Calculated properties

DFT (PBE) gives ZnCdIn4O8 (F-43m) a CdIn2O4–ZnIn2O4 mixing energy (Fd-3m endmembers as reference) of 9.164 meV per atom.